Simulation summary

F diffusion along the Σ3 (110) twist grain boundary in bcc W / RPBE (remark: the same calculation in r2SCAN missed its lab check) / segregation energy, E_seg, with respect to the most stable bulk site in W (negative for attraction): -0.98 eV